[PBE+D4] As2SeTe2 (R-3m) (remark: doubtful: the gap is so narrow that the bands may be inverted): electron effective mass = 0.07 electron masses
[DFT (PBEsol)] PtRuS4 (Cmmm), under 6 GPa pressure: volume = 17 Å³ per atom